HSE gives Ru on the Ga site (Ru_Ga) in wurtzite gallium mononitride [P6₃mc] (charge -1, spin 2, about Cs symmetry, nucleus: Ga with 4 N at 1.90 to 1.96 Å, 3.24 Å from the atom with the most spin, mean of 2 alike) (remark: the ground state is unsure) a CQ(⁶⁹Ga) of -11.0 MHz, an EFG asymmetry (Vxx − Vyy)/Vzz of 0.20, a site spin magnetisation (Voronoi-cell integration) of 0.008 electrons, a spin-up minus spin-down s occupation in the atom's PAW sphere of 0.001 electrons, a p-projected spin magnetization within the atom's PAW sphere of 0.002 electrons and a d contribution to the site's PAW-sphere spin magnetisation of 0.004 electrons.